Computed values

amorphous InGaZnO4 (cooled at 270 K/ps), O atom (bonded to 1 Ga and 2 Zn; 3.65 Å from the defect) at interstitial H (charge +1; as a hydroxyl; nearest metals Zn at 2.3 Å, In at 2.5 Å, Zn at 2.8 Å, In at 2.9 Å and Zn at 3.1 Å) by DFT (r2SCAN) (remark: not checked against measurements; a learned potential made the glass; without the cell's charged background, about 0.2 eV higher per unit of positive charge; with the core hole its sign may differ) -> initial-state contribution to the O 1s binding energy shift from the average over O atoms in the defect-free film -0.09 eV, initial-state O 1s core-level binding energy shift relative to the same atom in the defect-free structure 0.01 eV